Simulation summary

Ba3V2O7 [I4/mmm], (112) surface, ending in BaO over 2 O, from the bulk band edges by hybrid DFT (HSE06) → EA 2.52 eV
AgSnO(PO4) [C2/c], (110)-oriented surface, outermost layer Ag, subsurface O and OP, from the bulk band edges by hybrid DFT (HSE06) → EA 3.72 eV
Ag2CdSnSe2S2(112) surface [Fmm2], outermost layer Ag2CdSnSe2S2, subsurface Ag2CdSnSe2S2, from the bulk band edges by hybrid DFT (HSE06) → EA 5.24 eV
SrAg2Te2(10-11) surface [P-3m1], outermost layer Ag, subsurface Te, from the bulk band edges by r²SCAN+rVV10 → EA 3.12 eV